First-principles data

crystal  case  method  remark  result
near-interface H interstitial in Al2O3/Ge(001)  4.6 Å into the amorphous Al2O3 from interface 1, the upper (001) face of Ge against Al2O3, bonded to 1 O at charge +1, bonded to 2 Al at charge -1  HSE06 hybrid DFT  one site in one model  net magnetic moment (spin only) in charge state +1 0.00 Bohr magnetons; d_min of the H atom (bond to O, q = +1) 0.969 Å; IAO charge of the H atom, charge state +1 0.39 e
V_O with added N near the a-HfO2/a-SiO2 interface  at a depth of 5.5 Å in amorphous HfO2 from interface 1  HSE06 hybrid DFT  one site in one model; the passivant doesn't stay bonded at the defect  net magnetic moment (spin only) in charge state +5 0.00 Bohr magnetons; d_min of the N atom (bond to O, q = +5) 1.232 Å; IAO charge of the N atom, charge state +5 0.34 e
interstitial C near the interface of nitrided SiO2 on the polar faces of 4H-SiC  0.6 Å into the amorphous SiO2 from interface 2, the C face, (000-1), of 4H-SiC against nitrided SiO2, bonded to 1 C + 1 O at charge +2, bonded to 1 C + 1 O + 1 Si at charge -2  HSE06 hybrid DFT  one site in one model  net magnetic moment (spin only) in charge state +2 0.00 Bohr magnetons; d_min of the C atom (bond to O, q = +2) 1.178 Å; IAO charge of the C atom, charge state +2 0.52 e
near-interface H interstitial in Si3N4/Si(001)  0.4 Å deep in the amorphous Si3N4 measured from interface #1, number of bonds: 1 to N for charge +1 e, 1 to Si for charge -1 e  HSE06 hybrid DFT  one site in one model  net magnetic moment (spin only) in charge state -1 0.00 Bohr magnetons; d_min of the H atom (bond to Si, q = -1) 1.517 Å; IAO charge of the H atom, charge state -1 -0.22 e
carbon on the hafnium site near the interface of a-HfO2 on a-InGaZn4O7  site in the amorphous HfO2 film, 1.2 Å off interface 1, CN = 5 (O)  HSE06 hybrid DFT  one site in one model  net magnetic moment (spin only) in charge state +1 1 Bohr magnetons; d_min of the C atom (bond to O, q = +1) 1.251 Å; IAO charge of the C atom, charge state +1 0.75 e; max. Hirshfeld spin per atom (O, q = +1) 0.72 Bohr magnetons
near-interface V_Ge in a SiO2/Si0.5Ge0.5(001) stack (Si0.5Ge0.5 strained to the Si lattice)  6.4 Å from interface 1 on the Si0.5Ge0.5 side, at a site with 2 Ge and 2 Si nearest neighbours  HSE06 hybrid DFT  one site in one model  net magnetic moment (spin only) in charge state +1 1 Bohr magnetons; shortest Si-Ge distance across the vacancy in charge state +1 2.91 Å; max. Hirshfeld spin per atom (Ge, q = +1) 0.37 Bohr magnetons
a Ga vacancy near the interface of Al2O3 on Ga-terminated GaAs(001)  6.1 Å into the GaAs from interface 1, the upper cation-terminated (001) face of GaAs against Al2O3, at a site bonded to 4 As  HSE06 hybrid DFT  one site in one model; a broken-symmetry spin state  net magnetic moment (spin only) in charge state -1 0.00 Bohr magnetons; shortest As–As internuclear distance across the vacancy with defect charge q = -1 3.72 Å; max. Hirshfeld spin per atom (As, q = -1) -0.43 Bohr magnetons
interstitial Si near the interface of HfO2/SiO2 on Si(001)  2.5 Å into the amorphous HfO2 from interface 2, the first interface of SiO2 with HfO2, bonded to 1 Hf + 3 O at charge +2, bonded to 1 Hf + 3 O at charge 0  HSE06 hybrid DFT  one site in one model  net magnetic moment (spin only) in charge state +1 1 Bohr magnetons; d_min of the Si atom (bond to O, q = +1) 1.710 Å; IAO charge of the Si atom, charge state +1 0.94 e; max. Hirshfeld spin per atom (Hf, q = +1) 0.41 Bohr magnetons